Relaxed structures from a DFT study of these cases:
- bulk polar (Pca21) Hf0.5Zr0.5O2; ordered alloy, stress-free
- bulk rock-salt ZrN; stress-free
- a shorted capacitor of polar (Pca21) Hf0.5Zr0.5O2 (001) between N-ended ZrN(111) electrodes; 8 cation planes thick, ordered alloy, rock-salt ZrN strained to fit the film, abrupt single-domain model

They can include metastable forms, forms that only their symmetry keeps from distorting, and reference structures, such as a clean host or a free molecule. Many lattices were held, and may come from another functional. Learned potentials proposed many of the starting structures, and made any amorphous part.

A periodic stack of film and electrode (24 Hf, 60 N, 96 O and 74 Zr atoms), relaxed in r2SCAN+rVV10 with its third lattice vector free:
254
Lattice="5.2453 0 0 0.0046 15.1053 0 -0.1463 2.4552 37.6707" pbc="T T T"
Hf 4.995 4.776 0.066
Hf 5.244 10.231 0.113
O 3.429 1.011 0.619
O 0.607 6.581 0.581
O 3.314 5.93 0.682
O 1.491 11.513 0.745
O 0.715 1.537 0.924
O 3.912 8.766 0.855
O 4.185 13.689 1.044
O 1.509 14.083 1.104
O 1.352 3.939 1.206
O 4.016 3.558 1.335
O 1.319 8.946 1.302
O 4.423 11.073 2.044
Hf 0.339 12.784 2.301
Hf 0.064 7.65 2.389
Zr 2.642 10.033 2.388
Zr 2.881 15.102 2.404
Zr 2.768 4.932 2.5
Hf 0.18 2.599 2.578
O 1.842 6.692 3.099
O 1.983 1.635 3.235
O 4.572 0.89 3.255
O 4.475 6.016 3.253
O 1.768 11.593 3.319
O 3.816 8.791 3.612
O 3.957 13.534 3.64
O 1.112 8.981 3.738
O 1.319 14.074 3.692
O 3.861 3.6 3.807
O 1.221 4.01 3.768
Zr 2.45 7.59 4.932
Hf 5.065 4.933 5.049
Zr 2.481 12.68 5.003
Hf 5.113 14.969 5.004
Zr 2.478 2.57 5.065
Hf 5.153 9.894 5.113
O 3.388 10.933 5.58
O 3.347 0.841 5.705
O 0.695 1.579 5.714
O 3.299 5.91 5.69
O 0.71 6.642 5.7
O 0.735 11.623 5.756
O 4.063 8.56 6.237
O 4.038 3.556 6.31
O 1.385 3.958 6.292
O 1.43 8.973 6.255
O 4.056 13.603 6.252
O 1.406 14.014 6.265
Zr 2.818 9.974 7.531
Hf 0.203 12.668 7.544
Hf 0.19 2.582 7.562
Zr 2.8 4.92 7.575
Hf 0.201 7.59 7.554
Zr 2.829 15.01 7.562
O 4.602 0.854 8.22
O 1.973 1.635 8.185
O 4.599 5.885 8.196
O 1.965 6.663 8.197
O 4.59 10.941 8.192
O 1.965 11.682 8.217
O 3.894 3.536 8.826
O 1.248 3.958 8.817
O 3.884 8.588 8.775
O 1.253 9.007 8.776
O 3.9 13.602 8.804
O 1.251 14.031 8.812
Hf 5.1 9.95 10.046
Zr 2.466 2.58 10.103
Hf 5.091 4.899 10.081
Zr 2.47 7.613 10.081
Zr 2.473 12.666 10.086
Hf 5.085 14.985 10.086
O 3.275 0.792 10.644
O 0.66 1.624 10.699
O 3.299 5.849 10.65
O 0.654 6.676 10.657
O 3.338 10.933 10.714
O 0.703 11.654 10.784
O 1.372 3.977 11.337
O 4.039 8.6 11.309
O 1.381 9.025 11.304
O 1.372 14.025 11.346
O 4.022 3.53 11.358
O 4.024 13.589 11.357
Hf 0.197 7.62 12.545
Hf 0.203 2.574 12.602
Zr 2.823 4.973 12.585
Zr 2.787 10.01 12.567
Hf 0.206 12.652 12.619
Zr 2.798 15.009 12.578
O 2.047 6.79 13.021
O 2.039 1.69 13.093
O 4.657 5.872 13.148
O 4.631 15.882 13.098
O 1.95 11.697 13.291
O 4.53 10.998 13.355
O 3.916 8.611 13.849
O 3.945 3.542 13.907
O 1.297 4.006 13.855
O 1.236 9.055 13.866
O 3.857 13.585 13.942
O 1.265 14.033 13.915
Zr 2.401 2.675 15.122
Hf 5.057 4.88 15.131
Zr 2.409 7.784 15.096
Hf 4.983 9.939 15.142
Hf 4.979 14.916 15.068
Zr 2.397 12.766 15.324
O 0.794 1.5 15.411
O 1.239 6.23 15.488
O 3.701 6.241 15.618
O 3.61 1.201 15.673
O 1.015 11.35 15.823
O 3.723 11.364 16.171
O 3.614 9.012 16.4
O 1.067 3.8 16.54
O 1.011 8.776 16.451
O 0.993 14.003 16.479
O 3.695 3.775 16.562
O 3.765 13.808 16.594
Hf 5.018 2.085 17.193
Zr 2.396 5.545 17.19
Zr 2.171 10.305 17.625
Hf 5.093 12.363 17.565
O 0.326 6.296 17.77
O 2.94 7.282 17.942
O 1.945 12.312 17.871
O 1.374 1.195 18
Hf 4.76 8.111 17.962
O 0.077 10.335 18.146
Zr 2.383 14.519 18.113
O 3.79 15.932 18.151
Zr 2.668 2.553 19.006
N 2.284 4.619 19.119
Zr 0.16 4.829 19.132
N 4.82 2.921 19.165
N 4.68 12.407 19.64
N 2.219 10.351 19.777
N 4.696 8.587 19.983
N 2.103 13.969 20.091
Zr 0.219 10.498 20.416
N 2.072 7.027 20.523
N 4.728 15.601 20.582
N 2.124 2.207 20.808
N 4.736 5.341 20.85
Zr 2.89 12.138 21.102
Zr 2.875 8.782 21.203
Zr 0.263 13.838 21.155
Zr 0.067 2.273 21.295
Zr 2.721 5.254 21.289
Zr 0.274 7.2 21.439
Zr 2.881 15.447 21.469
N 3.848 10.538 22.32
N 1.155 12.055 22.343
N 1.163 8.979 22.552
N 3.769 13.615 22.569
N 3.794 7.486 22.81
N 1.178 15.105 22.836
N 3.784 1.509 23.026
N 1.181 5.978 22.995
N 1.029 2.999 23.121
N 3.661 4.467 23.105
Zr 2.082 10.579 23.916
Zr 4.725 12.019 23.915
Zr 4.691 9.139 23.982
Zr 2.06 13.487 24.043
Zr 4.601 6.022 24.188
Zr 2.045 7.586 24.151
Zr 4.648 14.993 24.164
Zr 1.958 16.557 24.226
Zr 4.543 2.984 24.286
Zr 1.926 4.487 24.257
N 2.938 9.076 25.443
N 0.33 10.558 25.428
N 2.955 12.039 25.432
N 0.265 7.574 25.467
N 0.304 13.523 25.485
N 2.88 15.028 25.523
N 2.822 2.971 25.646
N 0.209 4.514 25.624
N 2.87 6.046 25.55
N 0.229 16.545 25.598
Zr 3.778 10.55 26.826
Zr 1.154 12.04 26.827
Zr 1.139 6.041 26.936
Zr 3.789 7.561 26.894
Zr 1.176 9.053 26.86
Zr 3.777 13.536 26.879
Zr 1.158 15.044 26.935
Zr 1.103 2.985 27.011
Zr 3.731 4.522 26.985
Zr 3.749 16.55 26.976
N 4.642 6.006 28.305
N 2.065 7.575 28.3
N 4.645 9.062 28.282
N 2.043 10.542 28.302
N 4.647 12.048 28.296
N 2.02 13.55 28.321
N 4.639 15.052 28.33
N 4.588 2.988 28.377
N 1.976 4.498 28.374
N 2.012 16.58 28.378
Zr 0.298 7.514 29.609
Zr 2.916 6.055 29.668
Zr 0.28 10.526 29.69
Zr 2.849 12.048 29.72
Zr 0.24 4.54 29.823
Zr 0.249 13.555 29.759
Zr 2.918 15.082 29.795
Zr 0.273 16.553 29.787
Zr 2.843 3.004 29.853
Zr 2.891 9.038 29.871
N 1.061 2.998 30.91
N 1.218 6.027 30.863
N 3.855 7.537 30.897
N 1.094 8.965 30.892
N 3.803 10.585 30.887
N 1.08 12.058 30.882
N 1.193 15.023 30.9
N 3.805 16.643 30.937
N 3.723 4.53 31.027
N 3.725 13.527 30.989
Zr 4.528 11.924 32.517
Zr 4.79 2.843 32.604
Zr 5.109 8.297 32.604
Zr 2.355 5.382 32.663
Zr 2.01 14.12 32.783
N 0.936 4.139 33.511
N 0.102 10.183 33.478
N 2.845 12.306 33.533
N 1.065 6.939 33.639
N 0.498 16.457 33.613
N 3.714 6.821 33.708
N 0.367 13.326 33.824
N 3.522 3.879 33.968
N 2.978 15.534 33.961
Zr 1.51 11.214 34.544
Zr 2.044 2.375 34.583
Zr 4.976 5.427 34.61
Zr 4.774 15.056 34.714
Zr 2.366 7.52 35.077
N 2.443 9.523 35.633
O 1.127 3.622 36.216
O 3.58 16.865 36.235
O 0.875 6.437 36.308
O 0.923 16.03 36.29
O 3.519 6.165 36.408
O 0.978 11.688 36.5
O 3.966 13.979 36.726
Zr 2.575 15.405 37.301
Hf -0.121 17.533 37.442
Zr 2.116 4.944 37.524
Zr 2.174 10.031 37.546
